Simulation summary

At the r2SCAN+rVV10 level, DyBiSe3 in Pnma, #62 shows a bulk modulus K of 44 GPa.
According to HSE06, as a correction to r2SCAN+rVV10, the (110) surface of MgCd3Se4 in P-43m, #215 has an ionization energy (HSE06) of 6.48 eV and a HSE06 electron affinity of the most stable surface of 4.44 eV.
At the DD-RSH-CAM with spin-orbit coupling level, SrAg2SnS4 in I222 shows a calculated smallest vertical gap relative to the band gap Eg, both from DD-RSH-CAM of 0.85 eV.
According to r2SCAN+U, Lu2Mo4O15 in P21/c, #14 has an interstitial lithium storage capacity of 54 mAh/g.